Simulation summary

## Th<sub>5</sub>As<sub>4</sub>Te (C2/m, monoclinic)
r²SCAN results
shear modulus: 43 GPa
Young's modulus: 113 GPa

## barium strontium zirconium oxide BaSr<sub>3</sub>Zr<sub>4</sub>O<sub>12</sub> (P4/mmm, tetragonal)
r²SCAN results
shear modulus: 96 GPa
Young's modulus: 242 GPa

## delafossite silver gallium oxide (R-3m, rhombohedral)
r²SCAN results
shear modulus: 49 GPa
Young's modulus: 133 GPa

## terbium rhodium antimonide TbRhSb (Pnma, orthorhombic)
r²SCAN results
shear modulus: 45 GPa
Young's modulus: 120 GPa

## zirconium nickel silicide Zr<sub>2</sub>Ni<sub>3</sub>Si<sub>4</sub> (Cmce, orthorhombic)
GGA-PBEsol results
shear modulus: 103 GPa
Young's modulus: 262 GPa

## Sc<sub>2</sub>AsSe (P6<sub>3</sub>/mmc, hexagonal)
r²SCAN+rVV10 results
shear modulus: 61 GPa
Young's modulus: 150 GPa

## liberite (lithium beryllium silicate)
r²SCAN+rVV10 results
shear modulus: 79 GPa
Young's modulus: 194 GPa

## Sr6CdZr(BO3)6 (R-3)
r²SCAN results
shear modulus: 41 GPa
Young's modulus: 105 GPa

## palladium tungsten selenide PdW<sub>7</sub>Se<sub>16</sub> (P1, triclinic)
r²SCAN+rVV10 results
shear modulus: 30 GPa
Young's modulus: 75 GPa

## Sr<sub>2</sub>Rh<sub>3</sub>Zn intermetallic (R-3m, rhombohedral)
r²SCAN results
shear modulus: 37 GPa
Young's modulus: 98 GPa

## NaYbS2 (R-3m)
r²SCAN+rVV10 results
shear modulus: 33 GPa
Young's modulus: 82 GPa

## CrSiSe3 (R-3)
r²SCAN+rVV10 results
shear modulus: 22 GPa
Young's modulus: 56 GPa

## barium zinc selenide Ba<sub>2</sub>ZnSe<sub>3</sub> (Pnma, orthorhombic)
r²SCAN+rVV10 results
shear modulus: 24 GPa
Young's modulus: 61 GPa

## zirconium tin sulfide ZrSnS<sub>3</sub> (Pnma, orthorhombic)
r²SCAN results
shear modulus: 16 GPa
Young's modulus: 40 GPa

## CaRuSi (P4/nmm)
r²SCAN results
shear modulus: 48 GPa
Young's modulus: 118 GPa

## hafnium nickel silicide HfNi<sub>3</sub>Si<sub>2</sub> (C2/m, monoclinic)
r²SCAN results
shear modulus: 88 GPa
Young's modulus: 229 GPa